DFT results

| Compound | Space group | System | Functional | Root-mean-square displacement of Cu along one axis at 298 K by r2SCAN [Å] |
|---|---|---|---|---|
| stannite Cu2HgSnSe4 | I-42m | element: Cu | r²SCAN, harmonic | 0.143 |